Simulation summary

Ru5Rh in C2/m, +1.2% biaxial strain in the (001) plane / PBEsol / density of states within about 0.4 eV of the Fermi level 0.898 states/eV per atom / energy relative to the unstrained cell 7.577 meV/atom / mean in-plane stress, positive in tension 7.298 GPa
Sn4TeS7 in R3m, on the lattice of Mo4TeS7 / rev-vdW-DF2 / density of states within about 0.4 eV of the Fermi level 0.394 states/eV per atom
CrPt2Al intermetallic in P4/mmm / HSE06 / density of states within about 0.4 eV of the Fermi level 0.217 states/eV per atom / largest spin moment on one atom 3.771 μB
CuPbF6 in R-3 / N12 / density of states within about 0.4 eV of the Fermi level 0.287 states/eV per atom / spin polarisation near the Fermi level -98.38 % / largest spin moment on one atom 0.733 μB